Computed values

ferropseudobrookite (iron dititanate), (001) surface plane, 20.0 Å thick film / DFT-HSE06 / mean distance to the nearest neighbour 1.858 Å / distance between the film's outermost nuclei 19.18 Å / shortest distance between two atoms 1.677 Å
CoFe2Pt3, (010)-oriented slab, film thickness ca. 11 Å, Miller indices {110} in the underlying tetragonal lattice, Ru substitution at the outermost Fe positions / DFT-PBEsol / mean distance to the nearest neighbour 2.583 Å / height between the outermost atoms 9.416 Å / distance from a replaced site to the nearest atom of the rest of the film 2.560 Å
HfVO4, (001) film, about 10 Å thick ({110} on the underlying tetragonal axes), with S for the outermost O / DFT-PBEsol / mean distance to the nearest neighbour 1.989 Å / height between the outermost atoms 10.82 Å / distance from a replaced site to the nearest atom of the rest of the film 2.480 Å
Pb4Se3Te (100) surface (#44), 12.4 Å thick film / DFT-PBEsol / mean distance to the nearest neighbour 2.920 Å / distance between the film's outermost nuclei 9.868 Å / shortest distance between two atoms 2.853 Å
Ir2Sn2Zn (10-11) surface (#164), 12.4 Å thick film / DFT-r2SCAN / mean distance to the nearest neighbour 2.648 Å / distance between the film's outermost nuclei 11.30 Å / shortest distance between two atoms 2.590 Å
Ga2HfTi3 (110) surface (#26), 9.5 Å thick film / DFT-r2SCAN / mean distance to the nearest neighbour 2.621 Å / distance between the film's outermost nuclei 8.325 Å / shortest distance between two atoms 2.514 Å
Al4CoTi (010) surface (#38), 5.9 Å thick film / DFT-r2SCAN / mean distance to the nearest neighbour 2.522 Å / distance between the film's outermost nuclei 4.354 Å / shortest distance between two atoms 2.361 Å
CdN2Si (010) surface (#33), 6.7 Å thick film / DFT-HSE06 / mean distance to the nearest neighbour 1.809 Å / distance between the film's outermost nuclei 5.709 Å / shortest distance between two atoms 1.650 Å
LiTe2Ti (10-10) surface (#164), 10.1 Å thick film / DFT-r2SCAN / mean distance to the nearest neighbour 2.783 Å / distance between the film's outermost nuclei 9.315 Å / shortest distance between two atoms 2.654 Å
CoGaNiTi (110) surface (#216), 8.2 Å thick film / DFT-PBEsol / mean distance to the nearest neighbour 2.413 Å / distance between the film's outermost nuclei 6.350 Å / shortest distance between two atoms 2.319 Å
LaIrRhSnP (P4/nmm), (100) surface, 4.1 Å film / DFT-r2SCAN / mean distance to the nearest neighbour 2.516 Å / distance between the film's outermost nuclei 2.346 Å / shortest distance between two atoms 2.277 Å
S4V5 (101) surface (#87), 5.9 Å thick film / DFT-r2SCAN / mean distance to the nearest neighbour 2.294 Å / distance between the film's outermost nuclei 4.718 Å / shortest distance between two atoms 2.225 Å
lutetium scandate (11-20) surface (#194), 3.5 Å thick film / DFT-HSE06 / mean distance to the nearest neighbour 2.023 Å / distance between the film's outermost nuclei 2.112 Å / shortest distance between two atoms 1.913 Å
N3Ta2W (11-20) surface (#187), 7.3 Å thick film / DFT-r2SCAN / mean distance to the nearest neighbour 2.121 Å / distance between the film's outermost nuclei 5.691 Å / shortest distance between two atoms 2.032 Å
Au4Cu4Ge (001) surface (#139), 7.5 Å thick film / DFT-r2SCAN / mean distance to the nearest neighbour 2.621 Å / distance between the film's outermost nuclei 5.832 Å / shortest distance between two atoms 2.501 Å
MnAg3S4 (I-42m), (100) surface, 5.6 Å film / DFT-r2SCAN / mean distance to the nearest neighbour 2.257 Å / distance between the film's outermost nuclei 5.888 Å / shortest distance between two atoms 2.132 Å